Calculated properties

When NpO2(IO3) (Pna21) is calculated with DFT-r2SCAN, the me* is 22.00 m₀.

We ran r2SCAN+rVV10 on C10H12INO6S (P1) and found that its me* is 5.60 m₀.

We ran DFT-r2SCAN on Ti2TcRu (Fm-3m) and found that its interband ε2 at 0.5 eV is 11, its interband ε2 at 0.75 eV is 15, its interband ε2 at 1 eV is 18, its interband ε2 at 1.25 eV is 10, its interband ε2 at 1.5 eV is 11 and its interband ε2 at 2 eV is 34.

We ran DFT-r2SCAN on CuInTiSe3 (Cmcm) and found that its absorptance averaged over the solar spectrum in the opaque limit is 56 %, its daylight transmission at 10 nm thickness is 35 %, its width of the hyperbolic frequency range is 0.00 eV and its average imaginary part of the interband relative permittivity (800–2500 nm) is 16.

We ran DFT-r2SCAN on Y12Co6Si (Im-3) and found that its E_f is -0.14 eV atom⁻¹.

We ran r2SCAN+rVV10 on FrBeCl3 (C2/m) and found that its 3p orbital population per Cl atom (occupied states) is 5.5 and its mean energy of the filled chlorine 3p states measured from the valence band edge is -1.21 eV.

We ran DFT-r2SCAN on Y2Cr4Al3C3 (C2/c) and found that its logarithmic volume derivative of the magnetic moment is 1.73 and its bulk modulus of elasticity is 125 GPa.

When Si2PoSe3 (Cm) is calculated with r2SCAN+rVV10, the splitting of the top two valence bands is 0.68 eV.

We ran DFT-r2SCAN on Sc5MgAl4 (P4/mmm) and found that its L* is 82, its a* is -2, its CIELAB yellow-blue coordinate b* is 5 and its C* (CIELAB color) is 6.

When MnTeO4 (P21/c) is calculated with r2SCAN+U, the E_f is -1.51 eV atom⁻¹.

We ran r2SCAN+rVV10 on LaMg3Bi3 (R-3) and found that its Vzz at the La nucleus is 0.30 ×10²¹ V/m², its asymmetry parameter of the electric field gradient at La is 0.00, its magnitude of CQ(La) is 1.51 MHz, its highest La NQR frequency is 0.324 MHz, its Vzz at the Mg nucleus is -0.37 ×10²¹ V/m² and its asymmetry parameter of the electric field gradient at Mg is 0.10.

We ran DFT-r2SCAN on CaIr3P2 (C2/m) and found that its unscreened Drude plasma energy is 2.68 eV, its minimum unscreened plasma energy over polarizations is 1.50 eV, its lowest plasmon energy ħω_pl is 20.69 eV, its absorptance averaged over the solar spectrum in the opaque limit is 51 %, its daylight transmission at 10 nm thickness is 25 % and its width of the hyperbolic frequency range is 0.00 eV.

We ran r2SCAN+rVV10 on C8H9N3O2 (P-1) and found that its effective mass of holes at 21° to the b-axis is 6.1 m₀, its hole eff. mass (9° from [1−11]) is 11 m₀ and its effective hole mass along a direction tilted 24° from the normal to the b–c plane is 21 m₀.

When Rb3NiO3 (C2/m) is calculated with r2SCAN+U, the average Rb Bader charge is 0.82 e, the average Ni Bader charge is 1.34 e and the average O Bader charge is -1.27 e.

When Rb4Au2SbP (Amm2) is calculated with r2SCAN+rVV10, the 4p orbital population per Rb atom (occupied states) is 6.0, the mean energy of the filled rubidium 4p states measured from the valence band edge is -12.29 eV, the 5d orbital population per Au atom (occupied states) is 9.7, the mean energy of the filled gold 5d states measured from the valence band edge is -3.92 eV, the 5s orbital population per Sb atom (occupied states) is 1.7 and the mean energy of the filled antimony 5s states measured from the valence band edge is -8.54 eV.

When K2PdI2Br2 (Pmm2) is calculated with r2SCAN+rVV10, the V/N is 36.4 Å3/atom.

We ran DFT-r2SCAN on PrSbO4 (P21/c) and found that its me* (DOS) is 0.56 m₀, its effective density of states in the conduction band at 300 K is 1e+19 cm⁻³, its ΔE to next CB is 1.65 eV, its hole mass is 5.5 m₀, its valence band DOS mass is 7.8 m₀ and its effective valence band density of states (300 K) is 5.4e+20 cm⁻³.

When Ir4InSb12 (Im-3) is calculated with DFT-r2SCAN, the V/N is 24.3 Å3/atom.

When Cs2InI5 (I4mm) is calculated with r2SCAN+rVV10, the average Cs Bader charge is 0.85 e, the average In Bader charge is 1.17 e and the average I Bader charge is -0.57 e.

When Cs3PCl7 (P4/mbm) is calculated with r2SCAN+rVV10, the distance between the nearest phosphorus and chlorine atoms is 2.27 angstrom and the distance between the nearest cesium and chlorine atoms is 3.42 angstrom.

We ran DFT-r2SCAN on Sr10(PO4)6S (P-3) and found that its 3p orbital population per P atom (occupied states) is 1.0, its mean energy of the filled phosphorus 3p states measured from the valence band edge is -5.73 eV, its 2p orbital population per O atom (occupied states) is 5.1, its mean energy of the filled oxygen 2p states measured from the valence band edge is -3.41 eV, its 3p orbital population per S atom (occupied states) is 5.4 and its mean energy of the filled sulfur 3p states measured from the valence band edge is -0.25 eV.

We ran DFT-r2SCAN on CaHfRuO6 (P-31c) and found that its magnitude of CQ(Hf) is 1014 MHz, its highest Hf NQR frequency is 217 MHz, its Vzz at the Ru nucleus is 3.28 ×10²¹ V/m², its asymmetry parameter of the electric field gradient at Ru is 0.00, its magnitude of CQ(Ru) is 36.5 MHz and its highest Ru NQR frequency is 11.0 MHz.

When Ce2CoRu (Pmmn) is calculated with DFT-r2SCAN, the 5d orbital population per Ce atom (occupied states) is 2.6, the centroid of the occupied Ce 5d PDOS (EF = 0) is -2.40 eV, the 4f orbital population per Ce atom (occupied states) is 1.1, the centroid of the occupied Ce 4f PDOS (EF = 0) is -1.73 eV, the 3d orbital population per Co atom (occupied states) is 7.8 and the centroid of the occupied Co 3d PDOS (EF = 0) is -2.41 eV.

When CdZnGeSe4 (I-4) is calculated with r2SCAN+rVV10 shifted to the HSE06 gap, the refractive index perpendicular to the c axis at 589 nm is 2.97 and the refractive index along the c axis at 589 nm is 2.99.